compound; case; method; remark; stiffness coefficient C44 [GPa]; stiffness coefficient C55 [GPa]; stiffness coefficient C66 [GPa]
La-doped ferroelectric orthorhombic ZrO2 (Pca2_1) with 12.5% of the cations substituted, the dopants clustered on neighboring sites and charge-compensating vacancies on 3.12% of the O sites; stress-free, Zr28La4O62 cell, single domain, axis 1 the long one and 3 along the polarization as counted from fluorite; r²SCAN+rVV10; "not checked against measurements; the polar phase is strongly distorted"; 64; 32; 84